First-principles data

Compound; Case; Functional; Remark; Shortest C-Hf bond length between adsorbate and surface [Å]; Largest C-C bond length change, adsorbed minus free molecule [Å]; Largest adsorption-induced change in C-H bond length [Å]
C2H4 on amorphous HfO2 bearing 6.7 nm⁻² F; 0.84 intact molecules per nm²; r2SCAN+rVV10; "one small patch, and a learned potential made the glass; the surface is metastable, as it has a lower form"; 2.91; 0.009; 0.002